DFT results

formula & symmetry & case & experiment & method & result \\
\hline
Pt2Ni2GeSi3 & Pm & +1.5% uniaxial strain along [010] & - & DFT (PBEsol) & unit-cell parameter a 5.359 Å; b-axis length 3.527 Å; length of lattice vector c 5.809 Å; density 10.05 g/cc; average nearest-neighbor distance 2.328 Å; minimum first-shell distance around Ge 2.347 Å \\
Mo5B2Si (T2) & - & at 10 GPa & Mo5B2Si (T2, tetragonal D8, I4/mcm) at ambient pressure: density 8.8 g/cm³; Mo5B2Si (tetragonal, I4/mcm) at ambient pressure: a = 5.998, c = 11.027 Å & r2SCAN meta-GGA & unit-cell parameter a 5.968 Å; length of lattice vector c 10.96 Å; density 9.005 g/cc; average nearest-neighbor distance 2.275 Å; minimum first-shell distance around Si 2.538 Å; d_max from Si to its first coordination shell 2.741 Å \\
Mo2SeTe3 & P3m1, No. 156 & -2% uniaxial strain along [0001] & - & rVV10 & unit-cell parameter a 3.544 Å; length of lattice vector c 13.67 Å; density 7.300 g/cc; average nearest-neighbor distance 2.703 Å; minimum first-shell distance around Se 2.601 Å; d_max from Se to its first coordination shell 2.601 Å \\
In3GaP4 & P-43m, No. 215 & - & - & DFT (PBEsol) & unit-cell parameter a 5.767 Å; density 4.659 g/cc; average nearest-neighbor distance 2.443 Å; minimum first-shell distance around P 2.387 Å; d_max from P to its first coordination shell 2.536 Å \\
HfSnS3Se & P3m1 & +1.2% uniaxial strain along [1-100] & - & rev-vdW-DF2 & unit-cell parameter a 3.715 Å; length of lattice vector c 11.87 Å; density 5.567 g/cc; average nearest-neighbor distance 2.591 Å; minimum first-shell distance around S 2.548 Å; d_max from S to its first coordination shell 2.610 Å \\
BiNbO4 & P-4m2 & - & BiNbO4 (phase not stated): density 7.297 g/cm³ (from XRD lattice parameters) & DFT (PBEsol) & unit-cell parameter a 3.575 Å; length of lattice vector c 5.761 Å; density 8.253 g/cc; average nearest-neighbor distance 2.121 Å; minimum distance from Bi to any other atom 2.250 Å \\
FeCo2Ni3 & C2/m, No. 12 & - & - & DFT (PBEsol) & unit-cell parameter a 7.893 Å; b-axis length 3.443 Å; length of lattice vector c 4.951 Å; density 9.184 g/cc; average nearest-neighbor distance 2.428 Å; conventional unit cell angle β 109.9 deg \\
Sr3HfRuO7 & I4mm, No. 107 & - & - & DFT (PBE) & unit-cell parameter a 4.052 Å; length of lattice vector c 20.80 Å; density 6.363 g/cc; average nearest-neighbor distance 2.160 Å \\
Ba2VNbO6 & P4/mmm, No. 123 & - & - & DFT (PBEsol) & unit-cell parameter a 4.018 Å; length of lattice vector c 8.028 Å; density 6.592 g/cc; average nearest-neighbor distance 2.154 Å \\
InGaAlN3 & P3m1, No. 156 & -1.2% uniaxial strain along [0001] & - & DFT (PBEsol) & unit-cell parameter a 3.268 Å; length of lattice vector c 7.985 Å; density 5.702 g/cc; average nearest-neighbor distance 1.941 Å; minimum first-shell distance around Ga 1.941 Å; d_max from Ga to its first coordination shell 1.984 Å \\
NiAg2Al3 & P4/mmm & +1.5% biaxial strain in the (001) plane & - & DFT (PBE) & unit-cell parameter a 2.998 Å; length of lattice vector c 10.11 Å; density 6.497 g/cc; average nearest-neighbor distance 2.662 Å; minimum first-shell distance around Al 2.518 Å; d_max from Al to its first coordination shell 2.998 Å \\
HfZrCl8 & P-1 & -1.2% biaxial strain in the (100) plane & - & PBE+D3(BJ) & unit-cell parameter a 6.382 Å; b-axis length 7.308 Å; length of lattice vector c 11.83 Å; density 3.387 g/cc; average nearest-neighbor distance 2.386 Å; minimum first-shell distance around Cl 2.309 Å \\